DFT results

- amorphous MoO₃ surface bearing 4.1 OH groups per square nanometer, a model of the native oxide on Mo metal, inhibitor layer of ethanol (bound by EtOH + OH* → C2H5O* + H2O), 1.46 nm² cell, 0.7 molecules per nm²: r2SCAN+rVV10 (remark: one patch of a glass that a learned potential made) mean O–Mo bond distance between adsorbate and surface 2.09 Å, mean Bader charge of the largest adsorbed fragment of a molecule -0.51 e, change in the cell's dipole moment from the uninhibited surface (positive if its positive end points outward) 0.25 e Å
- bare Mo(110) slab, full inhibitor layer of octylphosphonic acid (bound by OctPO3H2 → PC8H18O3* + ½ H2), 1.54 nm² cell, 5.9 molecules per nm²: r2SCAN+rVV10 mean O–Mo bond distance between adsorbate and surface 2.26 Å, mean Bader charge of the largest adsorbed fragment of a molecule -0.73 e, change in the cell's dipole moment from the uninhibited surface (positive if its positive end points outward) 1.84 e Å